DFT results

Crystal	Method	Remark	Relative stability of the B interstitial (energy above the lowest-energy B state there) [eV]
in-plane diffusion of B in the Σ3 (112)/[11̄0] symmetric tilt GB of BCC W	DFT (PBEsol)	the same calculation in r2SCAN missed its lab check	0.00